Simulation summary

Formula	Symmetry	Theory	Mass density [g cm⁻³]	Average nearest-neighbor distance [Å]	Lattice parameter along the a axis [Å]	Unit-cell parameter b [Å]	c lattice constant [Å]	Average distance from the P site to its first coordination shell [Å]
CP4Si2	Aea2, #41	HSE06	2.192	1.988	6.291	15.76	5.873	2.105